DFT results

Task: estimate the r2SCAN result for interstitial Rh (Rhᵢ) in 4H-SiC (4H polytype, charge -1, atom: Si with 4 C at 1.86 to 2.00 Å and 1 Rh at 2.29 Å, 2.3 Å from the defect).
Answer: ground-state Bader charge of Si 2.65 e and Δq_Bader(Si) relative to the pristine bulk -0.08 e

Task: estimate the r2SCAN result for interstitial Si in amorphous Ni₅₀Zr₅₀ (inserted into the largest voids, then relaxed, average over sites) (remark: a learned potential made the glass).
Answer: net atomic charge of Si from Bader analysis, saddle point of the easiest hop -0.78 e, volume enclosed by the zero-flux surfaces around Si at the lowest-barrier hop's saddle point 18.0 Å³, magnetic moment on Si at the transition state for the lowest-energy-barrier hop 0 Bohr magnetons and closest-atom distance from Si at the transition state of the lowest-barrier diffusion hop 2.22 Å

Task: estimate the r2SCAN result for Pt on Si's site in β-Si3N4 (P63/m) (charge -2) (remark: the ground state's spin is unsure).
Answer: Bader charge of one Si atom 3.0 Å from the defect center 3.08 e, Bader charge of one N atom 3.0 Å from the defect center -2.32 e, mean QTAIM charge q(Si) of 2 atoms 3.1 Å from the centre of the defect 3.08 e, Bader charge of one N atom 3.1 Å from the defect center -2.31 e, Bader charge of one N atom 3.2 Å from the defect center -2.31 e and mean QTAIM charge q(Si) of 2 atoms 3.3 Å from the centre of the defect 3.08 e

Q: What does r2SCAN on r2SCAN+rVV10 geometries give for a Si atom (in SiH; bonded to H, and to 4 Mo of the surface) of reacted SiH3 (split into SiH (on Mo) and 2 × H (on Mo)) on clean (110) surface of molybdenum (coverage = 0.89/nm2) (remark: other products may be lower)?
A: The ground-state Bader charge of Si is 0.30 e, the Bader charge of Si with the core hole (hole charge included) is -0.41 e and the screening electrons gained by the adsorbate with the core hole (Bader count, which overstates charge transfer) is 1.37.

Task: estimate the r2SCAN on r2SCAN+rVV10 geometries result for a surface Si atom (bonded to 4 O, and to C of the adsorbate; 0.9 Å below the adsorbate-free surface's top heavy atom) beside intact adsorbed CH2 on α-quartz SiO2(0001) with 9.7 geminal silanols per nm² (coverage 0.70 per nm²) (remark: at best metastable, as a reacted form is lower).
Answer: ground-state Bader charge of Si 3.17 e and Bader charge of Si with the core hole (hole charge included) 3.16 e

Q: What does r2SCAN on r2SCAN+rVV10 geometries give for a surface Si atom (bonded to 3 Si, and to O of the adsorbate; level with the adsorbate-free surface's top heavy atom) beside reacted CF3COOH (turned into C2H2F3O2 (with H from the slab, on Si)) on Si(111) slab with every first-layer Si singly terminated by H (coverage = 0.87/nm2) (remark: other products may be lower)?
A: The ground-state Bader charge of Si is 0.79 e and the Bader charge of Si with the core hole (hole charge included) is -0.36 e.

Q: What does r2SCAN on r2SCAN+rVV10 geometries give for a Si atom (in SiH3; bonded to 3 H, and to S of the surface) of the adsorbed product of the step S-H* + SiH3(NiPr2) → S-SiH3* + HNiPr2 on zinc-blende ZnS(110) with one H₂S per outermost Zn, two thirds intact and one third as SH + H (coverage = 0.82/nm2) (remark: the surface is metastable, as it has a lower form; the product may have lower forms)?
A: The ground-state Bader charge of Si is 2.59 e, the Bader charge of Si with the core hole (hole charge included) is 1.55 e and the screening electrons gained by the adsorbate with the core hole (Bader count, which overstates charge transfer) is 0.79.

Q: What does r2SCAN on r2SCAN+rVV10 geometries give for a Si atom (bonded to 3 H and N, and to Ru of the surface) of intact adsorbed SiH3(NEt2) on Ru(0001)-p(2×2)-O (θ = 1/4, hcp sites) (coverage = 0.99/nm2) (remark: at best metastable, as a reacted form is lower)?
A: The ground-state Bader charge of Si is 2.67 e, the Bader charge of Si with the core hole (hole charge included) is 1.78 e and the screening electrons gained by the adsorbate with the core hole (Bader count, which overstates charge transfer) is 0.58.

Task: estimate the r2SCAN result for substitutional Si on the B site paired with substitutional Al on the B site (Si_B–Al_B) in h-BN (P6₃/mmc, #194) (at the measured lattice, charge -1, atom: Si with 3 N at 1.72 to 1.76 Å and 1 B at 2.13 Å, part of the defect).
Answer: ground-state Bader charge of Si 2.25 e

Task: estimate the r2SCAN on r2SCAN+rVV10 geometries result for a Si atom (bonded to C and 3 Cl, and to N of the surface) of intact adsorbed SiMeCl3 on pristine TiN (100) facet (coverage = 0.86/nm2) (remark: at best metastable, as a reacted form is lower).
Answer: ground-state Bader charge of Si 2.79 e, Bader charge of Si with the core hole (hole charge included) 1.87 e and screening electrons gained by the adsorbate with the core hole (Bader count, which overstates charge transfer) 1.04

Task: estimate the r2SCAN on r2SCAN+rVV10 geometries result for a Si atom (bonded to H and 3 N, and to O of the surface) of intact adsorbed SiH(NMe2)3 on bare monoclinic ZrO2(-111) (coverage 0.75 per nm²).
Answer: ground-state Bader charge of Si 2.99 e, Bader charge of Si with the core hole (hole charge included) 2.67 e and screening electrons gained by the adsorbate with the core hole (Bader count, which overstates charge transfer) 0.31

Q: What does r2SCAN give for interstitial Si in amorphous Hf₄₁Si₁₁N₄₈ (inserted into the largest voids, then relaxed, average over sites) (remark: a learned potential made the glass)?
A: The net atomic charge of Si from Bader analysis, saddle point of the easiest hop is -0.08 e, the volume enclosed by the zero-flux surfaces around Si at the lowest-barrier hop's saddle point is 19.6 Å³, the magnetic moment on Si at the transition state for the lowest-energy-barrier hop is 0 Bohr magnetons and the closest-atom distance from Si at the transition state of the lowest-barrier diffusion hop is 1.90 Å.